First-principles data

Task: estimate the r2SCAN meta-GGA result for Ce2Te4O11Cl2 [P-1, no. 2].
Answer: bulk modulus 26 GPa

Task: estimate the r2SCAN meta-GGA result for Rh3SrBAs [Cmcm, no. 63].
Answer: permittivity at 633 nm (ε1) 2.4 and permittivity at 633 nm (ε2) 19